{"formula": "gaseous SnMe3(NH2)⁺", "case": "doublet, cation of: amidotrimethyltin", "xc": "ωB97X-D3(BJ)", "ZPE [eV]": 3.605}
{"formula": "gaseous LaCl3", "case": "name: lanthanum trichloride", "xc": "ωB97X-D3(BJ)", "ZPE [eV]": 0.074}
{"formula": "gaseous SnF(NH2)2⁻", "case": "singlet, anion of: diamidofluorotin", "xc": "ωB97X-D3(BJ)", "ZPE [eV]": 1.375, "lowest harmonic vibrational frequency [cm-1]": 91, "ω_max (harmonic) [cm-1]": 3584}
{"formula": "gaseous GeMe3Et", "case": "name: ethyltrimethylgermane", "xc": "ωB97X-D3(BJ)", "ZPE [eV]": 4.788}
{"formula": "gaseous GeMe2(vinyl)⁻", "case": "singlet, anion of: dimethyl(vinyl)germanium", "xc": "ωB97X-D3(BJ)", "ZPE [eV]": 3.071}
{"formula": "gaseous ZnMe⁺", "case": "singlet, cation of: methylzinc", "xc": "ωB97X-D3(BJ)", "ZPE [eV]": 0.972, "lowest harmonic vibrational frequency [cm-1]": 504, "ω_max (harmonic) [cm-1]": 3223}
{"formula": "gaseous TaCl5(SMe2)", "case": "name: pentachloro(dimethyl sulfide)tantalum", "xc": "ωB97X-D3(BJ)", "ZPE [eV]": 2.333}
{"formula": "gaseous PbOF2⁺", "case": "doublet, cation of: difluorooxolead", "xc": "ωB97X-D3(BJ)", "ZPE [eV]": 0.138}
{"formula": "gaseous guan⁻", "case": "singlet, anion of: the neutral radical of the N,N'-diisopropyl-2-dimethylamidoguanidinato ligand", "xc": "ωB97X-D3(BJ)", "ZPE [eV]": 7.798}
{"formula": "gaseous GeH3(OMe)⁺", "case": "doublet, cation of: methoxygermane", "xc": "ωB97X-D3(BJ)", "ZPE [eV]": 1.707}
{"formula": "gaseous Si(NC4H8)⁺", "case": "singlet, cation of: (pyrrolidino)silicon", "xc": "ωB97X-D3(BJ)", "ZPE [eV]": 3.286}
{"formula": "gaseous SeOF3", "case": "name: trifluorooxoselenium", "xc": "ωB97X-D3(BJ)", "ZPE [eV]": 0.264, "lowest harmonic vibrational frequency [cm-1]": 153, "ω_max (harmonic) [cm-1]": 1058}
{"formula": "gaseous Ti(allyl)Cl3⁻", "case": "doublet, anion of: (allyl)trichlorotitanium", "xc": "ωB97X-D3(BJ)", "ZPE [eV]": 2.003}
{"formula": "gaseous i-C3F7OCH3⁺", "case": "doublet, cation of: heptafluoroisopropyl methyl ether", "xc": "ωB97X-D3(BJ)", "ZPE [eV]": 2.173}
{"formula": "gaseous CuHCl⁺", "case": "singlet, rearranged, cation of: chlorohydridocopper", "xc": "ωB97X-D3(BJ)", "ZPE [eV]": 0.231}
{"formula": "gaseous ZnH(NiPr2)⁻", "case": "doublet, anion of: (diisopropylamido)hydridozinc", "xc": "ωB97X-D3(BJ)", "remark": "the ion is at best metastable", "ZPE [eV]": 5.400}
{"formula": "gaseous SiH(NSi2H6)⁻", "case": "doublet, anion of: (disilylamido)hydridosilicon", "xc": "ωB97X-D3(BJ)", "ZPE [eV]": 1.730}
{"formula": "gaseous MoH2", "case": "name: molybdenum dihydride", "xc": "ωB97X-D3(BJ)", "ZPE [eV]": 0.264}
{"formula": "gaseous GaMe(Me-amd)⁻", "case": "singlet, anion of: (N,N'-dimethylacetamidinato)(methyl)gallium", "xc": "ωB97X-D3(BJ)", "ZPE [eV]": 4.468}
{"formula": "gaseous Nb(NtBu)Br2", "case": "name: dibromo(tert-butylimido)niobium", "xc": "ωB97X-D3(BJ)", "ZPE [eV]": 3.507}
{"formula": "gaseous SiCpCl3", "case": "name: trichloro(cyclopentadienyl)silane", "xc": "ωB97X-D3(BJ)", "ZPE [eV]": 2.462}
{"formula": "gaseous SiF(NMe2)2⁺", "case": "singlet, cation of: bis(dimethylamido)fluorosilicon", "xc": "ωB97X-D3(BJ)", "ZPE [eV]": 4.690}
{"formula": "gaseous SnF4(NMe3)⁺", "case": "doublet, in loosely held pieces, cation of: tetrafluoro(trimethylamine)tin", "xc": "ωB97X-D3(BJ)", "ZPE [eV]": 3.495}
{"formula": "gaseous NbCl⁻", "case": "sextet, anion of: niobium monochloride", "xc": "ωB97X-D3(BJ)", "remark": "a ground state's spin is unsure", "ZPE [eV]": 0.017, "harmonic frequency ωe [cm-1]": 276}
{"formula": "gaseous BH(NMe2)2", "case": "name: bis(dimethylamino)borane", "xc": "ωB97X-D3(BJ)", "ZPE [eV]": 4.921}
{"formula": "gaseous Mo(O)MeCl⁺", "case": "doublet, cation of: chloro(methyl)oxomolybdenum", "xc": "ωB97X-D3(BJ)", "ZPE [eV]": 1.072, "lowest harmonic vibrational frequency [cm-1]": 99, "ω_max (harmonic) [cm-1]": 3203}
{"formula": "gaseous Mo(EtCp)2H⁺", "case": "triplet, cation of: bis(ethylcyclopentadienyl)hydridomolybdenum", "xc": "ωB97X-D3(BJ)", "remark": "a ground state's spin is unsure", "ZPE [eV]": 7.969}
{"formula": "gaseous SbO", "case": "name: antimony monoxide", "xc": "ωB97X-D3(BJ)", "ZPE [eV]": 0.057, "harmonic frequency ωe [cm-1]": 916}
{"formula": "gaseous Al(SiH3)Cl2", "case": "name: dichloro(silyl)aluminium", "xc": "ωB97X-D3(BJ)", "ZPE [eV]": 0.768, "lowest harmonic vibrational frequency [cm-1]": 34, "ω_max (harmonic) [cm-1]": 2254}
{"formula": "gaseous Ta(SiH3)F4⁺", "case": "doublet, rearranged, cation of: tetrafluoro(silyl)tantalum", "xc": "ωB97X-D3(BJ)", "ZPE [eV]": 0.949}
{"formula": "gaseous AlCl2(PH3)", "case": "name: dichloro(phosphine)aluminium", "xc": "ωB97X-D3(BJ)", "ZPE [eV]": 0.825, "lowest harmonic vibrational frequency [cm-1]": 62, "ω_max (harmonic) [cm-1]": 2536}
{"formula": "gaseous Fe(OH)(Me-amd)", "case": "name: (N,N'-dimethylacetamidinato)(hydroxo)iron", "xc": "ωB97X-D3(BJ)", "ZPE [eV]": 3.919}